At the PBEsol ΔSCF on r2SCAN+rVV10 geometries level, a surface Zr atom (bonded to 6 O, and to F of the adsorbate; 1.6 Å below the adsorbate-free surface's top heavy atom; one of 3 alike) beside reacted NF3 (split into NO (with O from the slab, with no bond to the surface) and 3 × F (on Zr)) on bare monoclinic ZrO2(-111) (coverage 0.75 per nm²) (remark: its lab check passed, but had no case like this; other products may be lower; less sure for a transition metal in a compound) shows a Zr 3d5/2 BE shift from the substrate signal of 0.20 eV. At the PBEsol ΔSCF on r2SCAN+rVV10 geometries level, a Zr atom (bonded to 3 N and 5 C, and to N of the surface) of intact adsorbed ZrCp(NMe2)3 on NH2/NH-terminated a-Si3N4 (4.3 NH2 nm⁻², 4.3 NH nm⁻²) (coverage = 0.86/nm2) (remark: not checked against measurements; one small patch, and a learned potential made the glass; the surface is metastable, as it has a lower form; partly dissociated, with a bond stretched by over 18%; a bond of the surface opens; less sure for a transition metal in a compound) shows a core-level Zr 3d5/2 binding-energy shift (relative to Zr bonded to 3 N and 5 C in gaseous ZrCp(NMe2)3) of 0.01 eV. At the HSE06 ΔSCF on r2SCAN+rVV10 geometries level, a Zr atom (in C9H17N2O3Zr; bonded to 2 N and 5 C, and to O of the surface) of the adsorbed product of the step O-Zr(C5H5)(NMe2)2* + O3 → O-Zr(C5H5)(NMe2)(NMeCH2-OOOH)* (earlier: ZrCp(NMe2)3 binds at O-H and loses NMe2 as HNMe2) on α-cristobalite SiO2(101) with 4.9 single silanols per nm² (coverage 0.61 per nm²) (remark: not checked against measurements; the product may have lower forms; less sure for a transition metal in a compound) shows a core-level Zr 3d5/2 binding-energy shift (relative to Zr bonded to 3 N and 5 C in gaseous ZrCp(NMe2)3) of 1.37 eV.